formula, symmetry, system, method, result
Lu2Si2O7, P21/c, at 600 K, r2SCAN, lattice thermal conductivity 3.4 W/(m K); isotopically pure lattice thermal conductivity 3.4 W/(m K); lattice thermal conductivity in 100 nm grains 2.5 W/(m K); lattice thermal diffusivity 1.1 mm²/s; isochoric heat capacity 2.95 MJ/(m³ K); heat capacity weighted anharmonic linewidth percent of frequency 3.8
CdZn4Se4S, Imm2, at 300 K, r2SCAN, lattice thermal conductivity 9.6 W/(m K); isotopically pure lattice thermal conductivity 9.9 W/(m K); lattice thermal conductivity in 100 nm grains 4.2 W/(m K); lattice thermal diffusivity 5.7 mm²/s; isochoric heat capacity 1.69 MJ/(m³ K); heat capacity weighted anharmonic linewidth percent of frequency 1.2
Sr₆YFe(BO₃)₆, R-3, 300 K, r2SCAN+U, lattice thermal conductivity 1.9 W/(m K); isotopically pure lattice thermal conductivity 1.9 W/(m K); lattice thermal conductivity in 100 nm grains 1.6 W/(m K); lattice thermal diffusivity 0.84 mm²/s; isochoric heat capacity 2.29 MJ/(m³ K); heat capacity weighted anharmonic linewidth percent of frequency 2.8
BaPdWO₆, P312, 300 K, r2SCAN, lattice thermal conductivity 3.8 W/(m K); isotopically pure lattice thermal conductivity 3.8 W/(m K); lattice thermal conductivity in 100 nm grains 2.9 W/(m K); lattice thermal diffusivity 1.8 mm²/s; isochoric heat capacity 2.08 MJ/(m³ K); heat capacity weighted anharmonic linewidth percent of frequency 1.6
orthorhombic SiSe2, Ibam, at 300 K, r2SCAN+rVV10, lattice thermal conductivity (a) 0.71 W/(m K); lattice thermal conductivity (b) 0.81 W/(m K); lattice thermal conductivity (c) 15 W/(m K)
Cu2MgSnS4, I-42m, at 300 K, r2SCAN, lattice thermal conductivity 5.8 W/(m K); isotopically pure lattice thermal conductivity 5.9 W/(m K); lattice thermal conductivity in 100 nm grains 2.6 W/(m K); lattice thermal diffusivity 3.2 mm²/s; isochoric heat capacity 1.82 MJ/(m³ K); heat capacity weighted anharmonic linewidth percent of frequency 3.4
USb₂O₆, C2/m, 300 K, r2SCAN+rVV10, lattice thermal conductivity (a) 4.0 W/(m K); lattice thermal conductivity (b) 9.3 W/(m K); lattice thermal conductivity (c) 2.2 W/(m K)
Y₃(BO₃)S₃, P-1, 300 K, r2SCAN, lattice thermal conductivity (a) 3.7 W/(m K); lattice thermal conductivity (b) 2.7 W/(m K); lattice thermal conductivity (c) 3.0 W/(m K)
ZnIr2Se4, Fd-3m, at 600 K, r2SCAN, lattice thermal conductivity 8.0 W/(m K); isotopically pure lattice thermal conductivity 8.1 W/(m K); lattice thermal conductivity in 100 nm grains 4.2 W/(m K); lattice thermal diffusivity 4.1 mm²/s; isochoric heat capacity 1.97 MJ/(m³ K); heat capacity weighted anharmonic linewidth percent of frequency 2.2
In₇GeIrO₈, F-43m, 600 K, r2SCAN, lattice thermal conductivity 2.7 W/(m K); isotopically pure lattice thermal conductivity 2.7 W/(m K); lattice thermal conductivity in 100 nm grains 1.9 W/(m K); lattice thermal diffusivity 1.0 mm²/s; isochoric heat capacity 2.56 MJ/(m³ K); heat capacity weighted anharmonic linewidth percent of frequency 7.9
alpha-Mg₂SiO₄, -, 600 K, r2SCAN, lattice thermal conductivity 5.4 W/(m K); isotopically pure lattice thermal conductivity 5.5 W/(m K); lattice thermal conductivity in 100 nm grains 4.6 W/(m K); lattice thermal diffusivity 1.5 mm²/s; isochoric heat capacity 3.55 MJ/(m³ K); heat capacity weighted anharmonic linewidth percent of frequency 2.7
Y2VO4(PO4), I-4m2, at 300 K, r2SCAN, lattice thermal conductivity 9.1 W/(m K); isotopically pure lattice thermal conductivity 9.1 W/(m K); lattice thermal conductivity in 100 nm grains 6.2 W/(m K); lattice thermal diffusivity 4.0 mm²/s; isochoric heat capacity 2.29 MJ/(m³ K); heat capacity weighted anharmonic linewidth percent of frequency 1.3